non-crystalline HfO<sub>2</sub> with 6.7 surface OH groups per square nanometer, reaction Hf(NEtMe)4 → HfC12H32N4(H)* (in which the surface's O-H bond parts, with what it took from the surface in brackets; Hf(NEtMe)4 = tetrakis(ethylmethylamido)hafnium) at a full inhibitor layer of butylphosphonic acid (bound by BuPO3H2 + OH* → PC4H10O3* + H2O; 3.3 per nm²), less one molecule per cell,, supercell area 1.19 nm², p<sub>gas</sub> = 10 Pa
functional: transition-state theory on ωB97M-V//r²SCAN+rVV10
remark: not checked against measurements; from a constrained structure, not a true saddle; one patch of a glass that a learned potential made; the product can fall back, so it assumes a further step that takes 1 s; with estimated vibrations
log10 of the net rate per site in s⁻¹, ignoring competing reactions (250 °C): 1.7
log10 of the net rate per site in s⁻¹, ignoring competing reactions (350 °C): -1.5